DFT results

Cd₂HgZnS₄ (P3m1), P3m1 order with 20% unlike pairs by DFT-PBEsol → configurational energy relative to the ordered P3m1 structure containing 40% unlike pairs -1.821 meV atom⁻¹
Hg₄S₂SeTe (P3m1), P3m1 order with 30% unlike pairs by PBE0 (remark: doubtful: it includes the strain energy of another functional's geometry) → configurational energy relative to the ordered P3m1 structure containing 40% unlike pairs -0.285 meV atom⁻¹